- Au6InSb (Pmm2): HSE03 (remark: doubtful: it includes the strain energy of another functional's geometry) energy of mixing from Au3In and Au3Sb in the Pmmn structure -4.472 meV/atom
- Au12In3Sb (Fmm2): hybrid DFT (HSE06) (remark: doubtful: it includes the strain energy of another functional's geometry) energy of mixing from Au3In and Au3Sb in the Pmmn structure -7.377 meV/atom